Calculated properties

We ran r2SCAN+rVV10 on the reaction GeH2(g) + Cl* → GeH2Cl* (insertion in a surface bond) at a surface Si atom on Cl-terminated Si(001)-(2×1) (A = 2.36 nm² per surface cell) (remark: not checked against measurements) and found that its adsorption energy before reaction (negative if bound) is -0.47 eV and its reaction energy (from the separated reactants to the product) is -1.88 eV.
When the reaction SiH2Cl2(g) → SiH2Cl* + Cl* (dissociative adsorption; SiH2Cl goes to the Ge atom and Cl to the Sn atom) at the two atoms of one dimer (bare Ge and bare Sn) on otherwise H-covered Ge(001)-2×1 (2.56 nm² cell) is calculated with rev-vdW-DF2//r2SCAN+rVV10 (remark: not checked against measurements), the adsorption energy before reaction (negative if bound) is -0.39 eV and the reaction energy (from the separated reactants to the product) is -1.08 eV.
When the reaction O-H* + NiCp2 → O-Ni(C5H5)* + CpH (first ligand exchange) on α-cristobalite SiO2(101) surface with a single-silanol density of 4.9 nm⁻² (A = 1.63 nm² per surface cell) is calculated with r2SCAN+rVV10 (remark: not checked against measurements), the adsorption energy before reaction (negative if bound) is -0.67 eV, the reaction energy (from the separated reactants to the separated products) is 0.62 eV, the reaction energy (from the separated reactants to the separated products, at the best site found) is 0.43 eV, the reaction energy (from the separated reactants to the adsorbed products, before desorption) is -0.21 eV and the desorption energy of the gaseous product is 0.83 eV.
We ran rev-vdW-DF2//r2SCAN+rVV10 on the reaction NH3(g) → NH2* + H* (dissociative adsorption; NH2 goes to the Al adatom and H to the N rest atom) at an adatom and the nearest rest atom (bare Al and bare N) on clean AlN(000-1) surface with aluminum adatoms in a (2×2) arrangement (A = 1.00 nm² per surface cell) (remark: not checked against measurements) and found that its adsorption energy before reaction (negative if bound) is -1.71 eV and its reaction energy (from the separated reactants to the product) is -2.95 eV.
When the reaction GeH4(g) + Cl* → GeH3* + HCl(g) (exchange with a surface group; the two bonds swap partners) at a surface Ge atom on Cl-covered Ge(110) (1.36 nm² cell) is calculated with r2SCAN+rVV10 (remark: not checked against measurements; includes the strain of a crowded layer), the adsorption energy before reaction (negative if bound) is -0.20 eV and the reaction energy (from the separated reactants to the separated products) is -0.04 eV.
We ran HSE06-D3(BJ)//r2SCAN+rVV10 on the reaction O-H* + Hf(OMe)4 → O-Hf(OMe)3* + MeOH (first ligand exchange) on OH-terminated α-Al2O3(0001) with a bridging-OH coverage of 15.3 per nm² (A = 1.37 nm² per surface cell) (remark: not checked against measurements) and found that its adsorption energy before reaction (negative if bound) is -2.01 eV, its reaction energy (from the separated reactants to the separated products) is -1.70 eV, its reaction energy (from the separated reactants to the separated products, at the best site found) is -1.76 eV, its reaction energy (from the separated reactants to the adsorbed products, before desorption) is -2.33 eV and its desorption energy of the gaseous product is 0.64 eV.
We ran r2SCAN+rVV10 on the reaction Zn(CH3)2(g) + H* → ZnCH3* + CH4(g) (exchange with a surface group; the molecule's C atom bonds to the surface group's H atom, and the rest of the molecule stays on the surface) at a surface P atom on H:In0.5Ga0.5P(001)-2×2 (one H atom per surface dimer, 1.28 nm² supercell) (remark: not checked against measurements; one random arrangement of the alloy) and found that its adsorption energy before reaction (negative if bound) is -0.62 eV, its reaction energy (from the separated reactants to the separated products) is -1.21 eV, its reaction energy (from the separated reactants to the adsorbed products, before desorption) is -1.34 eV and its desorption energy of the gaseous product is 0.12 eV.
When the reaction SiH4(g) → SiH3* + H* (dissociative adsorption; SiH3 goes to the Si atom and H to the C atom) at an atom of a step's edge and the lower terrace's nearest (bare Si and bare C) on otherwise H-covered 4H-SiC(000-1) with bilayer steps (2.62 nm² cell) is calculated with HSE06-D3(BJ)//r2SCAN+rVV10 (remark: not checked against measurements), the adsorption energy before reaction (negative if bound) is -0.36 eV and the reaction energy (from the separated reactants to the product) is -3.78 eV.